Computed values

Within MS-PBEl, LaAuAl intermetallic (space group C2/m) (remark: doubtful: it includes the strain energy of another functional's geometry) is found to have an E_f of -0.73 eV atom⁻¹.
LiGaSn intermetallic (space group Fmmm) was studied in PET-OMat-S (machine-learned potential), where its E_f equals -0.16 eV atom⁻¹.
ReAlPb intermetallic (space group I4mm) was studied in RPA@r2SCAN (remark: doubtful: it includes the strain energy of another functional's geometry), where its E_f equals 0.30 eV atom⁻¹.
Within SCAN, Sn2Se3 (tin selenide) (space group R-3m) (remark: doubtful: it includes the strain energy of another functional's geometry) is found to have an E_f of -0.35 eV atom⁻¹.
Within RPA@r2SCAN, RuAuF6 (ruthenium gold fluoride) (space group R-3) (remark: not the ground state) is found to have an E_f of -1.28 eV atom⁻¹.
V4NbSi4 (vanadium niobium silicide) (space group I4/m) was studied in r2SCAN+SOC, where its E_f equals -0.09 eV atom⁻¹.
BaAg2Te2 (barium silver telluride) (space group I4/mmm) was studied in LDA, where its E_f equals -0.73 eV atom⁻¹.
SrCu3Ga intermetallic (space group I4mm) was studied in r2SCAN, where its E_f equals -0.13 eV atom⁻¹.